First-principles data

At the r2SCAN+rVV10 level, Ti_i in BiSbTe3 (No. 10) (ordered alloy) shows a shortest Ti–Te bond length, q = +3 of 2.81 angstrom and a shortest Ti–Sb bond length, q = 0 of 2.75 angstrom.